{"formula": "monoclinic InSn(BF₄)F₂", "sg": "C2, No. 5", "xc": "r²SCAN+rVV10 shifted to the HSE06 gap", "refractive index at 589 nm nearly normal to the bc plane": 1.63, "n_b(589 nm)": 1.68, "refractive index at 7° from [001] at a wavelength of 589 nm": 1.71}
{"formula": "rhombohedral TlBi(SeO₄)₂", "sg": "R3̄, No. 148", "xc": "r²SCAN", "electric field gradient (EFG) V_zz at selenium nuclei [×10²¹ V/m²]": -6.57, "η_Q(Se)": 0.00}
{"formula": "tetragonal TiFeGa₂", "sg": "P4/mmm, No. 123", "xc": "r²SCAN", "N_3d(E_F) of Ti in states/(eV·Ti atom)": 0.50, "N_3d(E_F) of Fe in states/(eV·Fe atom)": 0.34, "N_4s(E_F) of Ga in states/(eV·Ga atom)": 0.008, "N_4p(E_F) of Ga in states/(eV·Ga atom)": 0.092}
{"formula": "monoclinic Pd₆AuZn", "sg": "C2/m, No. 12", "xc": "r²SCAN", "Fermi-level density of states g(E_F) in the presence of SOC [per eV per atom]": 0.93}
{"formula": "tetragonal VNiAu", "sg": "I4mm, No. 107", "xc": "r²SCAN", "V-projected spin moment magnitude from a calculation with spin-orbit coupling [μ_B]": 1.31}
{"formula": "LaZnSn2", "sg": "P4/nmm", "xc": "r²SCAN", "remark": "metallic, and in good metals electrons carry most of the heat", "ratio of bulk to shear moduli (K/G)": 1.85, "speed of sound (longitudinal) [km s⁻¹]": 3.79, "transverse sound velocity [km s⁻¹]": 2.13, "average speed of sound [km s⁻¹]": 2.37, "characteristic Debye temperature Θ [K]": 238, "minimum lattice thermal conductivity κ_min [W/(m·K)]": 0.51}
{"formula": "tetragonal MgNi₂Ga₂", "sg": "P4/mbm, No. 127", "xc": "r²SCAN", "unscreened plasma energy of the conduction electrons [eV]": 4.80, "lowest plasmon energy ħω_pl [eV]": 14.85, "plasmonic quality factor −ε_1/ε_2 at 633 nm": 0.11, "fraction of incident sunlight absorbed by an opaque specimen [%]": 41, "fraction of daylight transmitted by a 10-nm-thick film [%]": 27, "spectral width of the indefinite-permittivity range [eV]": 0.00}
{"formula": "tetragonal LaAu₄Al₄", "sg": "P4₂/nmc, No. 137", "xc": "r²SCAN", "remark": "elastically unstable", "crystallographic density D_x [g/cc]": 9.86}
{"formula": "monoclinic titanium(IV) oxysulfate (TiO(SO₄))", "sg": "C2/c, No. 15", "xc": "r²SCAN", "number of electrons in occupied 3d states per Ti atom": 2.0, "mean energy of the filled titanium 3d states measured from the valence band edge [eV]": -3.06, "number of electrons in occupied 3p states per S atom": 1.2, "mean energy of the filled sulfur 3p states measured from the valence band edge [eV]": -6.52, "number of electrons in occupied 2p states per O atom": 4.8, "mean energy of the filled oxygen 2p states measured from the valence band edge [eV]": -2.82}
{"formula": "rhombohedral In₂GaVO₆", "sg": "R3, No. 146", "xc": "r²SCAN+U", "modulus of rigidity (G) [GPa]": 64.5, "tensile modulus [GPa]": 174, "Poisson's ratio σ": 0.35, "crystallographic density D_x [g/cc]": 6.64, "hydrostatic bulk modulus [GPa]": 187, "universal elastic anisotropy index": 0.58}
{"formula": "rhombohedral IrPd₃Al₄", "sg": "R3, No. 146", "xc": "r²SCAN", "L*": 75, "CIELAB a* (+ red, − green)": 2, "CIELAB b*": 8, "chroma (C*_ab)": 9}
{"formula": "triclinic Gd₂ZnPo₂O₆(SO₄)₂", "sg": "P1̄, No. 2", "xc": "r²SCAN", "mean atomic spin moment of gadolinium including its induced spin density [μ_B]": 7}
{"formula": "monoclinic Mn₆(PO₄)₄·H₂O", "sg": "Cc, No. 9", "xc": "r²SCAN+U", "elastic tensor component C44 [GPa]": 33.9, "elastic tensor component C55 [GPa]": 35.3, "elastic tensor component C66 [GPa]": 28.0, "elastic tensor component C15 [GPa]": -8.7, "elastic tensor component C25 [GPa]": 1.7, "elastic tensor component C35 [GPa]": 0.6}
{"formula": "Na3Fe(CO3)(PO4)", "sg": "P21/m", "xc": "r²SCAN+U", "net magnetization [Bohr magnetons per atom]": 0.00}
{"formula": "tetragonal RbSrI₂Cl", "sg": "P4/mmm, No. 123", "xc": "r²SCAN+rVV10", "electron density-of-states effective mass [m_e]": 0.38, "effective DOS N_c (T = 300 K) [cm⁻³]": 6e+18, "energy separation to the next conduction band [eV]": 0.51, "hole effective mass m_h* [m_e]": 1.4, "DOS effective mass m*_DOS (holes) [m_e]": 2.4, "valence-band effective DOS at 300 K [cm⁻³]": 9.4e+19}
{"formula": "orthorhombic C₁₂H₈Br₂N₄Ni", "sg": "Fdd2, No. 43", "xc": "r²SCAN+rVV10", "electric field gradient (EFG) V_zz at nickel nuclei [×10²¹ V/m²]": -5.89, "η_Q(Ni)": 0.01, "Ni quadrupolar coupling constant C_Q (absolute value) [MHz]": 23.1, "maximum nickel nuclear quadrupole resonance (NQR) frequency [MHz]": 11.5, "electric field gradient (EFG) V_zz at bromine nuclei [×10²¹ V/m²]": -18.2, "η_Q(Br)": 0.26}